First-principles data

## CaS2C2O6F6 (R-3), +2.4% isotropic strain within the (0001) plane
r²SCAN+D3(BJ) results
remark: doubtful
m_h* (harmonic average over directions): 6.636 m_0